DFT results

crystal & space group & case & method & remark & result \\
\hline
Au₃Al intermetallic & P-6m2 & - & PBEsol & - & DOS within ~0.2 eV of E_F 0.209 states/eV per atom; mean carrier speed at the Fermi energy 8.754 10⁵ m/s; isotropically averaged Drude plasma energy 5.878 eV; in-plane Drude plasma frequency 5.756 eV; ħω_p,c 6.114 eV; direction-averaged ρλ 15.59 10⁻¹⁶ Ω m² \\
platinum silicide Pt₂Si₃ & P6₃/mmc & - & HSEsol & - & DOS within ~0.2 eV of E_F 0.211 states/eV per atom \\
CsCl-type RuSi & Pm-3m & -3.6% uniaxial strain along [111] & MS2 & - & DOS within ~0.2 eV of E_F 0.103 states/eV per atom \\
Re₂CoSn₃ intermetallic & Cmmm & - & HSE06 & doubtful: the cells may be in different spin or electronic states, so their differences needn't come from the stated change & DOS within ~0.2 eV of E_F 0.369 states/eV per atom \\
ordered Ta₃Te₁.₅S₀.₅ & Amm2 & -2% uniaxial strain along [010] & optB86b-vdW & - & DOS within ~0.2 eV of E_F 0.604 states/eV per atom \\
tetraindium triselenide & R-3m & on the lattice of In4Te3 & LDA & - & DOS within ~0.2 eV of E_F 0.466 states/eV per atom \\
LaPdAl4Ge2 & R-3m & - & HSE12 & - & DOS within ~0.2 eV of E_F 0.161 states/eV per atom \\
magnesium yttrium nitride MgY₃N & Pm-3m & +3% biaxial strain in the (001) plane & WC & doubtful: the average over energy may be far from the value at the Fermi level itself, and can even change the other way & DOS within ~0.2 eV of E_F 0.961 states/eV per atom \\
Nb₂BC & Amm2 & - & PBEsol & - & DOS within ~0.2 eV of E_F 0.382 states/eV per atom; mean carrier speed at the Fermi energy 6.181 10⁵ m/s \\
CaAgIn & I4/mmm & on the lattice of CaMgIn & HSE06 & - & DOS within ~0.2 eV of E_F 0.413 states/eV per atom \\
SrNi2Si2N & I4/mmm & +2% uniaxial strain along [100] & r2SCAN-L & - & DOS within ~0.2 eV of E_F 0.342 states/eV per atom; E(ε) − E(0) 2.360 meV/atom; uniaxial stress (+ tensile, − compressive) 2.619 GPa \\
HfCuZn₂ intermetallic & F-43m & - & WC & - & DOS within ~0.2 eV of E_F 0.334 states/eV per atom; mean carrier speed at the Fermi energy 7.064 10⁵ m/s \\